Calculated properties

When Ho4Ni2InGe4 (space group C2/m) is calculated with PBE, the mass per unit volume is 9.01 g cm⁻³, the energy relative to competing phases is -17 meV per atom and the electronic DOS g(EF) is 0.31 per eV per atom.

When MnI2·2H2O (space group Pmmm) is calculated with r2SCAN+rVV10, the mass per unit volume is 2.85 g cm⁻³, the energy relative to competing phases is 152 meV per atom and the cohesive energy is 3.22 eV/atom.

When RuOsP8 (space group P21) is calculated with r2SCAN, the mass per unit volume is 5.68 g cm⁻³, the energy relative to competing phases is 7 meV per atom and the cohesive energy is 4.64 eV/atom.

We ran r2SCAN+U+rVV10 on calcite-type manganese carbonate and found that its mass per unit volume is 3.74 g cm⁻³ and its energy relative to competing phases is -173 meV per atom. In experiments on MnCO3 (R-3c), the density is 3.6 g/cm³ (rhodochrosite, mean specific gravity of gem material).

We ran r2SCAN on RbTmO2 (space group R-3m) and found that its mass per unit volume is 7.26 g cm⁻³ and its energy relative to competing phases is -108 meV per atom.

When NaNbO3 (sodium niobate) (space group R-3c) is calculated with r2SCAN, the mass per unit volume is 4.19 g cm⁻³, the energy relative to competing phases is 15 meV per atom and the cohesive energy is 5.93 eV/atom. When NaNbO3 (orthorhombic, Pbcm) is measured, the density is 4.55 g/cm³.

We ran PBE on HfH3(BH4) (space group Pccm) and found that its mass per unit volume is 4.65 g cm⁻³, its energy relative to competing phases is 112 meV per atom and its cohesive energy is 3.31 eV/atom.

We ran PBE on Li2ZrS3 (space group C2/c) and found that its mass per unit volume is 3.11 g cm⁻³, its energy relative to competing phases is 17 meV per atom and its cohesive energy is 4.60 eV/atom.

When Ag2PbGeSe4 (space group I222) is calculated with r2SCAN+rVV10, the mass per unit volume is 6.79 g cm⁻³, the energy relative to competing phases is 21 meV per atom and the cohesive energy is 3.36 eV/atom.

When La2Y2GeH2TeS2 (space group R3m) is calculated with optB86b-vdW, the mass per unit volume is 5.62 g cm⁻³ and the electronic DOS g(EF) is 0.05 per eV per atom.

When CaMg2InN3 (space group P3m1) is calculated with r2SCAN, the mass per unit volume is 4.23 g cm⁻³, the energy relative to competing phases is 4 meV per atom and the cohesive energy is 3.92 eV/atom.

When UTaN3 (space group Cmcm) is calculated with r2SCAN, the mass per unit volume is 12.72 g cm⁻³ and the cohesive energy is 7.06 eV/atom.

We ran r2SCAN on CsCu4Se3 (space group P4/mmm) and found that its mass per unit volume is 6.14 g cm⁻³, its energy relative to competing phases is 20 meV per atom, its cohesive energy is 3.44 eV/atom and its electronic DOS g(EF) is 0.45 per eV per atom.

When UOsAl (space group Cmcm) is calculated with r2SCAN, the mass per unit volume is 14.47 g cm⁻³, the energy relative to competing phases is 20 meV per atom, the cohesive energy is 6.13 eV/atom and the electronic DOS g(EF) is 0.93 per eV per atom.

We ran r2SCAN on NiIrB (space group Fdd2) and found that its mass per unit volume is 13.02 g cm⁻³, its cohesive energy is 6.21 eV/atom and its electronic DOS g(EF) is 0.57 per eV per atom.

When CeScNi4 (space group F-43m) is calculated with r2SCAN, the mass per unit volume is 8.11 g cm⁻³, the cohesive energy is 4.81 eV/atom and the electronic DOS g(EF) is 1.08 per eV per atom.